DFT results

Au_{Al} in cubic ordered In₀.₂₅Al₀.₇₅As (P-43m, No. 215) (ordered phase of the alloy) was studied in hybrid DFT (HSE06), where its r_min(Au–As), charge state q = +1 equals 2.51 Å, its displacement of Au from the lattice site in charge state +1 equals 0.08 Å, its r_min(Au–As), charge state q = 0 equals 2.52 Å, its displacement of Au from the lattice site in charge state 0 equals 0.00 Å, its r_min(Au–As), charge state q = -1 equals 2.53 Å and its displacement of Au from the lattice site in charge state -1 equals 0.01 Å.